Within r²SCAN+rVV10, the reaction Si-H* + InMe3 → Si-InMe2* + CH4 (ligand exchange on a hydrogen-ended surface) on H-terminated Si(100)-(2×1) with one H per dimer atom (1.18 nm² simulation cell) is found to have a zero-point correction to the activation barrier (from the adsorbed state) of -0.03 eV, a zero-point correction to the transition-state energy (relative to the separated reactants) of 0.01 eV, a zero-point correction to the adsorption energy before reaction of 0.03 eV and a zero-point correction to the reaction energy (from the separated reactants to the separated products) of 0.09 eV.